bare Ni(111) following sulfur adsorption, 14.4 × 10¹⁴ cm⁻² S added, 0.62 nm² slab cell; r2SCAN+rVV10 (remark: a rebuilt layer, which a real surface needn't reach; from a provisional projection); mean Ni–Ni back-bond ICOHP before modification (intact bonds, lifted surface Ni bonded to 3 added S): -1.15 eV; ⟨ICOHP⟩ of intact backbonds to Ni after modification (lifted surface Ni bound to 3 added S): -0.58 eV